Computed values

an isolated pair of neutral N and Rb atoms, lowest electronic state found, head-on collision, by centre-of-mass energy
functional: scalar-relativistic LDA
remark: not checked against measurements
distance of closest approach (at 1000 eV): 0.4072 Å
distance of closest approach (at 3000 eV): 0.2597 Å

an isolated pair of neutral Ga and Ta atoms, lowest electronic state found, head-on collision, by centre-of-mass energy
functional: scalar-relativistic LDA
remark: not checked against measurements; lacks spin-orbit coupling, which matters here
distance of closest approach (at 1 eV): 1.863 Å
distance of closest approach (at 3 eV): 1.769 Å
distance of closest approach (at 10 eV): 1.592 Å
distance of closest approach (at 30 eV): 1.370 Å
distance of closest approach (at 100 eV): 1.107 Å

free pair of neutral rubidium and technetium atoms, lowest-energy state found, zero impact parameter, as a function of c.m. collision energy
functional: scalar-relativistic r2SCAN
remark: not checked against measurements; r2SCAN's free Tc atom has a configuration that isn't the lowest in CCSD(T)
distance of closest approach (at 1 eV): 2.234 Å
distance of closest approach (at 3 eV): 1.972 Å
distance of closest approach (at 10 eV): 1.689 Å
distance of closest approach (at 30 eV): 1.435 Å
distance of closest approach (at 100 eV): 1.150 Å
distance of closest approach (at 300 eV): 0.905 Å

free pair of neutral manganese and platinum atoms, lowest-energy state found, zero impact parameter, as a function of c.m. collision energy
functional: scalar-relativistic LDA
remark: not checked against measurements; lacks spin-orbit coupling, which matters here
distance of closest approach (at 1 eV): 1.650 Å
distance of closest approach (at 3 eV): 1.598 Å
distance of closest approach (at 10 eV): 1.477 Å
distance of closest approach (at 30 eV): 1.295 Å
distance of closest approach (at 100 eV): 1.068 Å

free pair of neutral magnesium and vanadium atoms, lowest-energy state found, zero impact parameter, as a function of c.m. collision energy
functional: scalar-relativistic MP2
remark: not checked against measurements; less sure, as one determinant describes the pair poorly
distance of closest approach (at 10 eV): 1.473 Å
distance of closest approach (at 100 eV): 0.899 Å

an isolated pair of neutral Lu and W atoms, lowest electronic state found, head-on collision, by centre-of-mass energy
functional: scalar-relativistic Hartree-Fock
remark: not checked against measurements; lacks spin-orbit coupling, which matters here
distance of closest approach (at 3 eV): 2.091 Å
distance of closest approach (at 10 eV): 1.745 Å
distance of closest approach (at 30 eV): 1.479 Å
distance of closest approach (at 100 eV): 1.202 Å

an isolated pair of neutral As and Se atoms, lowest electronic state found, head-on collision, by centre-of-mass energy
functional: scalar-relativistic ωB97M-V
remark: not checked against measurements
distance of closest approach (at 1 eV): 1.708 Å
distance of closest approach (at 3 eV): 1.648 Å
distance of closest approach (at 10 eV): 1.511 Å
distance of closest approach (at 30 eV): 1.316 Å
distance of closest approach (at 100 eV): 1.050 Å
distance of closest approach (at 300 eV): 0.816 Å

free pair of neutral sodium and scandium atoms, lowest-energy state found, zero impact parameter, as a function of c.m. collision energy
functional: scalar-relativistic Hartree-Fock
remark: not checked against measurements
distance of closest approach (at 1000 eV): 0.4098 Å
distance of closest approach (at 3000 eV): 0.2506 Å

free pair of neutral gallium and rhodium atoms, lowest-energy state found, zero impact parameter, as a function of c.m. collision energy
functional: scalar-relativistic MP2
remark: not checked against measurements
distance of closest approach (at 30 eV): 1.319 Å
distance of closest approach (at 100 eV): 1.082 Å
distance of closest approach (at 300 eV): 0.846 Å

free pair of neutral zinc and selenium atoms, lowest-energy state found, zero impact parameter, as a function of c.m. collision energy
functional: scalar-relativistic Hartree-Fock
remark: not checked against measurements
distance of closest approach (at 1 eV): 1.935 Å
distance of closest approach (at 3 eV): 1.755 Å
distance of closest approach (at 10 eV): 1.520 Å
distance of closest approach (at 30 eV): 1.274 Å
distance of closest approach (at 100 eV): 1.008 Å
distance of closest approach (at 300 eV): 0.800 Å

free pair of neutral magnesium and gold atoms, lowest-energy state found, zero impact parameter, as a function of c.m. collision energy
functional: scalar-relativistic PBE0
remark: not checked against measurements
distance of closest approach (at 1 eV): 1.870 Å
distance of closest approach (at 3 eV): 1.755 Å
distance of closest approach (at 10 eV): 1.547 Å
distance of closest approach (at 30 eV): 1.308 Å
distance of closest approach (at 100 eV): 1.036 Å
distance of closest approach (at 300 eV): 0.789 Å

free pair of neutral fluorine and nickel atoms, lowest-energy state found, zero impact parameter, as a function of c.m. collision energy
functional: scalar-relativistic Hartree-Fock
remark: not checked against measurements
distance of closest approach (at 1 eV): 1.401 Å
distance of closest approach (at 3 eV): 1.338 Å
distance of closest approach (at 10 eV): 1.203 Å
distance of closest approach (at 30 eV): 1.020 Å
distance of closest approach (at 100 eV): 0.781 Å
distance of closest approach (at 300 eV): 0.573 Å

free pair of neutral palladium and cadmium atoms, lowest-energy state found, zero impact parameter, as a function of c.m. collision energy
functional: scalar-relativistic Hartree-Fock
remark: not checked against measurements
distance of closest approach (at 1 eV): 2.189 Å
distance of closest approach (at 3 eV): 2.001 Å
distance of closest approach (at 10 eV): 1.755 Å
distance of closest approach (at 30 eV): 1.509 Å
distance of closest approach (at 100 eV): 1.215 Å
distance of closest approach (at 300 eV): 0.952 Å

free pair of neutral rubidium and xenon atoms, lowest-energy state found, zero impact parameter, as a function of c.m. collision energy
functional: scalar-relativistic LDA
remark: not checked against measurements
distance of closest approach (at 1 eV): 2.722 Å
distance of closest approach (at 3 eV): 2.406 Å
distance of closest approach (at 10 eV): 2.028 Å
distance of closest approach (at 30 eV): 1.666 Å
distance of closest approach (at 100 eV): 1.277 Å
distance of closest approach (at 300 eV): 0.966 Å

free pair of neutral vanadium and selenium atoms, lowest-energy state found, zero impact parameter, as a function of c.m. collision energy
functional: scalar-relativistic PBE0
remark: not checked against measurements
distance of closest approach (at 1 eV): 1.692 Å
distance of closest approach (at 3 eV): 1.630 Å
distance of closest approach (at 10 eV): 1.488 Å
distance of closest approach (at 30 eV): 1.287 Å
distance of closest approach (at 100 eV): 1.023 Å
distance of closest approach (at 300 eV): 0.784 Å

an isolated pair of neutral Ru and Cs atoms, lowest electronic state found, head-on collision, by centre-of-mass energy
functional: scalar-relativistic PBE0
remark: not checked against measurements
distance of closest approach (at 1000 eV): 0.718 Å
distance of closest approach (at 3000 eV): 0.518 Å

free pair of neutral xenon and gold atoms, lowest-energy state found, zero impact parameter, as a function of c.m. collision energy
functional: scalar-relativistic LDA
remark: not checked against measurements
distance of closest approach (at 1000 eV): 0.776 Å
distance of closest approach (at 3000 eV): 0.571 Å

an isolated pair of neutral Co atoms, lowest electronic state found, head-on collision, by centre-of-mass energy
functional: scalar-relativistic PBE0
remark: not checked against measurements
distance of closest approach (at 1 eV): 1.697 Å
distance of closest approach (at 3 eV): 1.555 Å
distance of closest approach (at 10 eV): 1.353 Å
distance of closest approach (at 30 eV): 1.144 Å
distance of closest approach (at 100 eV): 0.916 Å
distance of closest approach (at 300 eV): 0.712 Å

an isolated pair of neutral Cu and Y atoms, lowest electronic state found, head-on collision, by centre-of-mass energy
functional: scalar-relativistic r2SCAN
remark: not checked against measurements
distance of closest approach (at 1000 eV): 0.602 Å
distance of closest approach (at 3000 eV): 0.420 Å

free pair of neutral iodine and rhenium atoms, lowest-energy state found, zero impact parameter, as a function of c.m. collision energy
functional: scalar-relativistic ωB97M-V
remark: not checked against measurements; lacks spin-orbit coupling, which matters here
distance of closest approach (at 1 eV): 2.060 Å
distance of closest approach (at 3 eV): 1.967 Å
distance of closest approach (at 10 eV): 1.789 Å
distance of closest approach (at 30 eV): 1.565 Å
distance of closest approach (at 100 eV): 1.277 Å

free pair of neutral iron and yttrium atoms, lowest-energy state found, zero impact parameter, as a function of c.m. collision energy
functional: scalar-relativistic PBE0
remark: not checked against measurements
distance of closest approach (at 1 eV): 1.683 Å
distance of closest approach (at 3 eV): 1.579 Å
distance of closest approach (at 10 eV): 1.405 Å
distance of closest approach (at 30 eV): 1.222 Å
distance of closest approach (at 100 eV): 0.996 Å
distance of closest approach (at 300 eV): 0.797 Å

an isolated pair of neutral Mo and Xe atoms, lowest electronic state found, head-on collision, by centre-of-mass energy
functional: scalar-relativistic MP2
remark: not checked against measurements; less sure, as one determinant describes the pair poorly
distance of closest approach (at 3 eV): 2.220 Å

free pair of neutral lithium and tungsten atoms, lowest-energy state found, zero impact parameter, as a function of c.m. collision energy
functional: scalar-relativistic ωB97M-V
remark: not checked against measurements; lacks spin-orbit coupling, which matters here
distance of closest approach (at 1 eV): 1.749 Å
distance of closest approach (at 3 eV): 1.579 Å
distance of closest approach (at 10 eV): 1.246 Å
distance of closest approach (at 30 eV): 0.996 Å
distance of closest approach (at 100 eV): 0.741 Å

an isolated pair of neutral Rb and Cs atoms, lowest electronic state found, head-on collision, by centre-of-mass energy
functional: scalar-relativistic r2SCAN
remark: not checked against measurements
distance of closest approach (at 1 eV): 2.865 Å
distance of closest approach (at 3 eV): 2.462 Å
distance of closest approach (at 10 eV): 2.048 Å
distance of closest approach (at 30 eV): 1.682 Å
distance of closest approach (at 100 eV): 1.292 Å
distance of closest approach (at 300 eV): 0.972 Å